gas-phase dissociative ionization e⁻ + GaMe3 → GaMe2 + CH3⁺ + 2 e⁻; CCSD(T)//ωB97X-D3(BJ) (remark: not checked against measurements); thermochemical reaction threshold ΔE(0 K) 13.07 eV
gaseous AlCl2(OH2), name: aquadichloroaluminium; ωB97M-V without VV10//ωB97X-D3(BJ); electric dipole moment 4.00 D
amorphous indium gallium zinc oxide with an atomic ratio of In:Ga:Zn = 1:2:1, O atom (bonded to 3 Ga; 2.84 Å from the defect) at an O vacancy (charge 0; the missing O was bonded to 2 Ga and 1 Zn; nearest metals Zn at 1.6 Å, Ga at 1.6 Å, Ga at 1.6 Å, Ga at 3.1 Å and Ga at 3.3 Å); r²SCAN (remark: not checked against measurements; a learned potential made the glass; with the core hole its sign may differ); initial-state O 1s binding energy relative to the average for oxygen in the defect-free film 0.28 eV; O 1s binding energy shift without final-state effects, relative to the same atom in the absence of the defect 0.02 eV
Mo (Im-3m), in tension along [221], other stresses relaxed; r²SCAN; ΔV/V_0 at 15% tensile strain 5.7 %; ΔV/V_0 at 17.5% tensile strain 6.9 %; ΔV/V_0 at 20% tensile strain 7.9 %
AlCp adsorbed on Al-terminated θ-CuAl2(001); detailed balance with unit sticking on RPBE//rev-vdW-DF2 (remark: the same calculation in rev-vdW-DF2 missed its lab check on binding energies); base-10 logarithm of the desorption rate constant in s⁻¹ at 200 °C 7.6; base-10 logarithm of the desorption rate constant in s⁻¹ at 300 °C 9.0; base-10 logarithm of the desorption rate constant in s⁻¹ at 400 °C 9.9
bare Cu(111), tetrakis(ethylmethylamido)hafnium adsorbed on a full inhibitor layer of 3-hexyne (bound by hexyne → C6H9* + ½ H2; 2.7 per nm²), less one molecule per cell,, 1.48 nm² cell; optB88-vdW//r²SCAN+rVV10 (remark: not checked against measurements); molecular E_ads, negative for exothermic adsorption -1.31 eV
surface-hydroxylated m-HfO2(-111) (2.3 OH_t and 2.3 OH_br per nm²), C atom (in C2H3O2; bonded to 2 O and C) of reacted acetic acid (split into C2H3O2 (on Hf) and H (on O)), coverage 0.76 per nm²; r²SCAN on r²SCAN+rVV10 geometries (remark: other products may be lower); net Bader charge of the carbon atom in the ground state 1.65 e
gaseous WFCl, name: chlorofluorotungsten; PBE0-D3(BJ)//ωB97X-D3(BJ) (remark: a ground state's spin is unsure); quintet–triplet electronic energy gap (E_Q − E_T) -0.29 eV
methyl-functionalized amorphous SiO2 (model of SiOCH) with 2.8 Si-CH3/nm² and 1.4 OH/nm², (tert-butyl)(dimethylamino)dimethylsilane adsorbed, 1.45 nm² cell; transition-state theory on HSE06-D3(BJ)//r²SCAN+rVV10 (remark: not checked against measurements; one patch of a glass that a learned potential made; the slab may have a lower form); Arrhenius activation energy for molecular desorption (250 °C) 0.82 eV; log10(k_des/s⁻¹) for molecular desorption at 150 °C 9.4; log10(k_des/s⁻¹) for molecular desorption at 250 °C 11.2; log10(k_des/s⁻¹) for molecular desorption at 350 °C 12.5
Ir (Fm-3m), under a constant hydrostatic pressure of 4 GPa, in shear on (111) along [11-2], other stresses relaxed, stress and strain counted from the hydrostatic state; GGA-PBEsol; shear stress (true) at 1.4% applied shear strain 3.08 GPa; shear stress (true) at 3.5% applied shear strain 7.49 GPa; shear stress (true) at 7% applied shear strain 14.0 GPa; shear stress (true) at 10.5% applied shear strain 18.8 GPa
O at the Ru(0001)/TiN(111) coincidence interface with Ti-terminated TiN, one solute atom per 1.01 nm², matched at 16:13 surface cells, rotated by 13.9°, TiN strained by 0.3% and 0.3%; r²SCAN (remark: this method missed its lab check; an idealized interface, with no sites tried inside the TiN; the conductor would break within itself first); Rice-Wang change in work of separation per solute atom, solute on the Ru fracture surface (negative if embrittling) -0.58 eV; W_sep(segregated) − W_sep(clean), solute on the Ru free surface -0.09 J/m^2
HCOO/Ru(10-11), 0.93 nm² cell; rev-vdW-DF2; E_f/adsorbate (mean) at 7.6 per nm², gas references H2O, CH4 and H2 0.65 eV; E_f/adsorbate (mean) at 8.6 per nm², gas references H2O, CH4 and H2 0.99 eV; E_f/adsorbate (mean) at 10.8 per nm², gas references H2O, CH4 and H2 1.59 eV